Compound  Symmetry  System  Theory  Remark  Result
Nb4Mn5Al  P4/mmm, no. 123  (110) slab, film thickness 8.6 Å  HSE06  -  net spin moment 0.89 μ_B/atom
SnGeSe3  P-31m, no. 162  sheet, 2L  rev-vdW-DF2  -  DOS near EF (about ±0.2 eV) 0.466 states/eV per atom
In4AlAs5  I-4, no. 82  -  r²SCAN  -  hole conductivity effective mass (directional harmonic mean) 0.097 m_0
Y4CuZn2Ga  R-3m, no. 166  (11-20) slab, film thickness 7.4 Å  HSE03  -  E_vac − EF 3.63 eV
rhombohedral LaAlO3  R-3c, no. 167  Mo_Al center, 1 of 8 replaced  PBEsol  -  M_tot per cell 3.001 Bohr magnetons; largest on-site spin moment 2.111 Bohr magnetons
La3CoAl3Si2  P-62m  -  PET-OMat-S (machine-learned potential)  -  elastic stiffness coefficient c44 72.70 GPa; polycrystalline Poisson's ratio ν (Hill average) 0.243; polycrystalline longitudinal sound velocity 5.107 km s⁻¹; polycrystalline transverse sound velocity 2.975 km s⁻¹; Debye characteristic temperature from elastic data 353.7 K
La4ZnAl2  R-3m, no. 166  -  rev-vdW-DF2  -  DOS near EF (about ±0.2 eV) 1.015 states/eV per atom
Hf2N2Se  P6_3/mmc, no. 194  -  HSE06  -  length of lattice vector a 3.615 angstrom; c lattice constant 13.17 angstrom; density 10.34 g/cm^3; average distance from each atom to its closest neighbor 2.282 angstrom; shortest interatomic contact 2.129 angstrom
KRb2Ag3O6  P2/m, no. 10  -  r2SCAN-L  -  me* 0.81 m_0
CsTlTeSe2  C2/m  (001) surface, 9.0 Å film  HISS  doubtful: it includes the strain energy of another functional's geometry  surface formation energy 0.06 J/m^2
Cs2AuAs  Cmcm, no. 63  neutral Va_As center, 32-atom supercell  PBEsol  doubtful  M_tot per cell 0.500 Bohr magnetons; largest on-site spin moment 0.021 Bohr magnetons
CrFeSb4  P2/m, no. 10  (110) slab, film thickness 8.3 Å  PBEsol+DMFT  -  calculated energy gap 0.00 eV
BaPtTeO6  P312, no. 149  (11-20) slab, film thickness 10.5 Å  optPBE-vdW  doubtful: it includes the strain energy of another functional's geometry  surface formation energy 1.41 J/m^2
Cr2WS2Se4  Cm, no. 8  -  rVV10  -  density 6.240 g/cm^3; average distance from each atom to its closest neighbor 2.449 angstrom; average distance from W to its 6 nearest neighbors 2.445 angstrom
AgCu2PSe4  I-42m, no. 121  (100) slab, film thickness 11.4 Å  N12-SX  -  ionisation energy 5.81 eV
PbSe  P-3m1, no. 164  neutral Va_Pb center, lead-rich, 36 atoms/cell  rSCAN  doubtful  ΔEf 1.53 eV
CaZnAsCl  R-3m, no. 166  sheet, 1 monolayer  HSEsol  -  me* 0.11 m_0
MgYCu2  Fm-3m, no. 225  Sc_Y center, 1 of 8 replaced  PET-OMat-S (machine-learned potential)  -  energy of substitution -0.02 eV
InGaAlN3  Cc, no. 9  -  MACE-MPA-0 (machine-learned potential)  -  formation energy -0.65 eV per atom
GaAlSb2  I-42d  -  PET-OMAD-S+D3(BJ) (machine-learned potential)  -  frequency of the lowest Γ-point optical mode (negative values denote imaginary frequencies) 55.67 cm⁻¹
MgPt4Zn2Ge  P4/mmm, no. 123  -  PBEsol  -  bulk elastic modulus 182 GPa
BaHg2  Imma, no. 74  Zn_Hg center, 1 of 16 replaced  r²SCAN  -  length of lattice vector a 5.153 angstrom; cell parameter along the b axis 8.149 angstrom; c lattice constant 8.911 angstrom; mean distance between the dopant and its 10 nearest neighbours 3.361 angstrom; change in average atomic volume -0.975 %
hcp Ba  -  (0001) slab, film thickness 14.2 Å  r²SCAN  -  average distance from each atom to its closest neighbor 4.472 angstrom; separation of the film's two opposite outermost atomic planes 10.99 angstrom; shortest interatomic contact 4.472 angstrom
SrB2PbO6  R-3, no. 148  neutral Va_Sr center, 40-atom supercell  r²SCAN  -  M_tot per cell 2 Bohr magnetons; largest on-site spin moment 0.136 Bohr magnetons